Task: estimate the r2SCAN+rVV10 with HSE06 band edges result for monolayer SnS2 stacked on monolayer In2Se3-tet.
Answer: conduction band offset (SnS2 relative to In2Se3-tet) -0.906 eV

Q: What does r2SCAN+rVV10 with HSE06 band edges give for the K(110)/rock salt-type SrO(110) interface?
A: The electron barrier height is 0.85 eV.

Task: estimate the r2SCAN+rVV10 with HSE06 band edges result for Ir(111) [Fm-3m]/SiO2(101) [P41212] (remark: this method failed a lab check: a barrier's change between two metals on one substrate).
Answer: electron barrier height 3.78 eV and hole barrier height 3.78 eV

Task: estimate the r2SCAN+rVV10 result for a film of HgCdTe2(001) [P-4m2] [zincblende (100)] on AgI(100) [F-43m].
Answer: reversible work per unit area to separate the interface into two free surfaces 0.99 J/m^2, minimum atom–atom separation across the interface 2.72 Å and potential step due to the interface dipole -0.29 eV